Computed values

* Ba2ZrTiO6 (space group No. 99), neutral V_O defect (next to 2 Zr), 40-atom host supercell: r2SCAN+D3(BJ)-ATM (remark: doubtful: the moment doesn't fit the electron count, so bands are partly filled on this k-mesh) net spin moment of the cell 1.111 μB, largest spin moment on one atom 0.058 μB